{"compound": "vapor-phase ligand metathesis of SiH2Cl2 with AlI3 giving SiHCl2I and AlHI2", "method": "transition-state theory with Eckart tunneling on CCSD(T)//ωB97X-D3(BJ)", "remark": "not checked against measurements; its basis overbinds saddles with such heavy atoms, so the barrier is probably too low", "log10(k∞/cm³ molecule⁻¹ s⁻¹) at 100 °C": -26.7, "log10(k∞/cm³ molecule⁻¹ s⁻¹) at 200 °C": -24.3, "log10(k∞/cm³ molecule⁻¹ s⁻¹) at 300 °C": -22.8, "log10(k∞/cm³ molecule⁻¹ s⁻¹) at 400 °C": -21.6}
{"compound": "the gas-phase protolysis Ru(C2H5)Cp(CO)2 + N2H4 → Ru(NH2NH)(C2H5)(CO)2 + CpH", "method": "transition-state theory with Eckart tunneling on r2SCAN-D4//ωB97X-D3(BJ)", "remark": "the same calculation in ωB97M-V missed its lab check on rates; part of the path wasn't followed, so the barrier may be higher", "log10(k∞/cm³ molecule⁻¹ s⁻¹) at 100 °C": -25.3, "log10(k∞/cm³ molecule⁻¹ s⁻¹) at 200 °C": -23.0, "log10(k∞/cm³ molecule⁻¹ s⁻¹) at 300 °C": -21.6, "log10(k∞/cm³ molecule⁻¹ s⁻¹) at 400 °C": -20.6}
{"compound": "gas-phase reaction Hf(CH3O)3Cp + B(OH)(OSiH3)2 → Hf(OB(OSiH3)2)(CH3O)2Cp + CH3OH", "system": "second reactant: a molecular model of boron's hydroxyl; surface modeled: silica", "method": "transition-state theory with Eckart tunneling on PBE0-D3(BJ)//ωB97X-D3(BJ)", "remark": "not checked against measurements; overstated, as the saddle lies below the reactants", "log10(k∞/cm³ molecule⁻¹ s⁻¹) at 100 °C": -15.5, "log10(k∞/cm³ molecule⁻¹ s⁻¹) at 200 °C": -16.0, "log10(k∞/cm³ molecule⁻¹ s⁻¹) at 300 °C": -16.2, "log10(k∞/cm³ molecule⁻¹ s⁻¹) at 400 °C": -16.3}
{"compound": "gas-phase reaction MoO2Br2 + SiH3NHSiH3 → MoO(N(SiH3)2)(OH)Br2", "system": "second reactant: a molecular model of an imide bridge; surface modeled: silicon nitride", "method": "transition-state theory with Eckart tunneling on PW6B95-D3(BJ)//ωB97X-D3(BJ)", "remark": "not checked against measurements", "log10(k∞/cm³ molecule⁻¹ s⁻¹) at 100 °C": -29.1, "log10(k∞/cm³ molecule⁻¹ s⁻¹) at 200 °C": -26.4, "log10(k∞/cm³ molecule⁻¹ s⁻¹) at 300 °C": -24.5, "log10(k∞/cm³ molecule⁻¹ s⁻¹) at 400 °C": -23.2}
{"compound": "the gas-phase ligand exchange Si(CH3)3(N(CH3)2) + BH3 → SiH(CH3)2(N(CH3)2) + BH2CH3", "method": "transition-state theory with Eckart tunneling on ωB97M-V//ωB97X-D3(BJ)", "remark": "not checked against measurements", "log10(k∞/cm³ molecule⁻¹ s⁻¹) at 100 °C": -20.1, "log10(k∞/cm³ molecule⁻¹ s⁻¹) at 200 °C": -19.0, "log10(k∞/cm³ molecule⁻¹ s⁻¹) at 300 °C": -18.2, "log10(k∞/cm³ molecule⁻¹ s⁻¹) at 400 °C": -17.6}
{"compound": "vapor-phase ligand metathesis of SiCl4 with AlH3 giving SiHCl3 and AlH2Cl", "method": "transition-state theory with Eckart tunneling on PW6B95-D3(BJ)//ωB97X-D3(BJ)", "remark": "not checked against measurements", "log10(k∞/cm³ molecule⁻¹ s⁻¹) at 100 °C": -13.6, "log10(k∞/cm³ molecule⁻¹ s⁻¹) at 200 °C": -13.5, "log10(k∞/cm³ molecule⁻¹ s⁻¹) at 300 °C": -13.4, "log10(k∞/cm³ molecule⁻¹ s⁻¹) at 400 °C": -13.4}
{"compound": "gas-phase abstraction Ir(MeCp)(chd) + H → Ir(cyclo[C(CH2)CHCHCHCH])(chd) + H2", "system": "chd: 1,3-cyclohexadiene", "method": "transition-state theory with Eckart tunneling on ωB97M-V//ωB97X-D3(BJ)", "remark": "not checked against measurements", "log10(k∞/cm³ molecule⁻¹ s⁻¹) at 100 °C": -15.2, "log10(k∞/cm³ molecule⁻¹ s⁻¹) at 200 °C": -14.4, "log10(k∞/cm³ molecule⁻¹ s⁻¹) at 300 °C": -13.8, "log10(k∞/cm³ molecule⁻¹ s⁻¹) at 400 °C": -13.3}
{"compound": "the gas-phase reaction MoOF4 + Si(OOH)(OSiH3)3 → Mo(OOSi(OSiH3)3)(OH)F4", "system": "second reactant: a molecular model of a hydroperoxide; surface modeled: silica", "method": "transition-state theory with Eckart tunneling on r2SCAN-D4//ωB97X-D3(BJ)", "remark": "not checked against measurements; another of the model's groups binds in the highest saddle, which may lie too low", "log10(k∞/cm³ molecule⁻¹ s⁻¹) at 100 °C": -23.6, "log10(k∞/cm³ molecule⁻¹ s⁻¹) at 200 °C": -22.3, "log10(k∞/cm³ molecule⁻¹ s⁻¹) at 300 °C": -21.3, "log10(k∞/cm³ molecule⁻¹ s⁻¹) at 400 °C": -20.6}